DFT results

Task: estimate the self-consistent phonons (a learned potential corrected by r2SCAN, on DFT's structure as the potential relaxed it when warm) result for Nb5N4 (space group I4/m) (temperature: 300).
Answer: lowest static frequency in the superlattice at 300 K by SCPH in a potential corrected to r2SCAN 72 cm⁻¹, static frequency of the softest mode that doubles the cell at 300 K by SCPH in a potential corrected to r2SCAN 92 cm⁻¹, static frequency of the lowest optical mode at Γ at 300 K by SCPH in a potential corrected to r2SCAN 72 cm⁻¹, anharmonicity σ, with zero-point motion, at 300 K by SCPH in a potential corrected to r2SCAN 0.20, volume at 300 K by SCPH in a potential corrected to r2SCAN 11.71 Å³ per atom and vibrational free energy at 300 K by SCPH in a potential corrected to r2SCAN 28.0 meV per atom